DFT results

| Compound | Symmetry | Theory | Remark | Result |
|---|---|---|---|---|
| monoclinic Ba$_{2}$SiSe$_{4}$ | P2$_{1}$/m | r2SCAN+rVV10 | - | average volume per atom 30.0 Å³/atom |
| ilmenite-type ZnTiO$_{3}$(10$\bar{1}$7) surface | R$\bar{3}$ | r2SCAN | - | specific surface energy 0.84 J/m2 |
| orthorhombic RbSm$_{2}$Ag$_{3}$Se$_{5}$ | Cmcm | HSE06 | 4f levels left out | calculated bandgap energy 1.99 eV |
| rhombohedral Mg$_{4}$Pd$_{3}$ | R$\bar{3}$ | r2SCAN | - | net magnetization 0.00 μB/atom |
| orthorhombic Sr$_{3}$MoN$_{4}$ | Pbca | derived from DFT (r2SCAN) | - | E$_{g}$ (r2SCAN starting point of G0W0) 2.62 eV |
| trigonal BaMg$_{2}$O$_{3}$ | P$\bar{3}$m1 | AFQMC on cohesion (against r2SCAN) | - | ΔE$_{coh}$ (AFQMC − DFT) -0.07 eV atom⁻¹ |
| tetragonal NaLiZnTe$_{2}$ | I$\bar{4}$m2 | G0W0@r2SCAN (with r2SCAN's spin-orbit coupling added) | - | calculated min. direct gap (G0W0, incl. SOC) 2.52 eV; calculated E$_{g}$,dir − E$_{g}$ (G0W0+SOC) 0.20 eV |
| rhombohedral MgMnTi$_{2}$O$_{6}$ | R3 | HSE06 | - | calculated E$_{g}$^dir 3.67 eV; volumetric mass density 4.29 g/cc; energy relative to the most stable decomposition products 4 meV/atom |